We ran r2SCAN on TaFe2Ru [P4mm] and found that its states at the Fermi level is 0.24 per eV per atom.
When NiPo [P6₃/mmc, no. 194] is calculated with r2SCAN, the states at the Fermi level is 0.60 per eV per atom.
When Al₆WNb [P4/mmm, no. 123] is calculated with r2SCAN, the states at the Fermi level is 0.38 per eV per atom.
We ran r2SCAN on PuNi3-type Ni₃Y and found that its states at the Fermi level is 0.72 per eV per atom.
We ran r2SCAN on Zn₂Pt₂Y [P2₁/m, no. 11] and found that its states at the Fermi level is 0.39 per eV per atom.
We ran r2SCAN on Fe₂Mn [C2/m, no. 12] and found that its states at the Fermi level is 0.57 per eV per atom.
When ZnCu₄Ca₂Si₃ [P4̄m2, no. 115] is calculated with r2SCAN, the states at the Fermi level is 0.39 per eV per atom.
We ran r2SCAN on Ta₄LaO₁₂ [Im3̄m, no. 229] and found that its states at the Fermi level is 0.20 per eV per atom.
We ran r2SCAN on Al₅Ag₂La [Immm, no. 71] and found that its states at the Fermi level is 0.33 per eV per atom.
When AlW₆Si [Pm3̄, no. 200] is calculated with r2SCAN, the states at the Fermi level is 0.43 per eV per atom.
When Ru₂Sc₂Y [P4/mbm, no. 127] is calculated with r2SCAN, the states at the Fermi level is 0.43 per eV per atom.
When In₂AuZr₃ [P4/mmm, no. 123] is calculated with r2SCAN, the states at the Fermi level is 0.65 per eV per atom.
We ran r2SCAN on SnCuLa₂ [P2₁/m, no. 11] and found that its states at the Fermi level is 0.58 per eV per atom.
We ran r2SCAN on Co₁₂HfB₆ [R3̄m, no. 166] and found that its states at the Fermi level is 0.62 per eV per atom.
We ran r2SCAN on IrZr [P2₁/m, no. 11] and found that its states at the Fermi level is 0.54 per eV per atom.
When Pt2GaSn [Pnma] is calculated with r2SCAN, the states at the Fermi level is 0.35 per eV per atom.
We ran r2SCAN on SnCu₆Ge [P6̄m2, no. 187] and found that its states at the Fermi level is 0.25 per eV per atom.
We ran r2SCAN on GaNi₈Hf₃ [R3m, no. 160] and found that its states at the Fermi level is 0.64 per eV per atom.
We ran r2SCAN on La2Ga2Sn [Cmcm] and found that its states at the Fermi level is 0.35 per eV per atom.
When Y2Zr3Ni4 [P21/c] is calculated with r2SCAN, the states at the Fermi level is 0.86 per eV per atom.
When BiZrHf₂ [P2₁/m, no. 11] is calculated with r2SCAN, the states at the Fermi level is 0.81 per eV per atom.
We ran r2SCAN+rVV10 on MgLa₃N [Cmmm, no. 65] and found that its states at the Fermi level is 0.82 per eV per atom.
We ran r2SCAN on Cu₂Pd₂Sc [C2/m, no. 12] and found that its states at the Fermi level is 0.47 per eV per atom.
We ran r2SCAN on Ba2RhAuGa [P4/nmm] and found that its states at the Fermi level is 0.45 per eV per atom.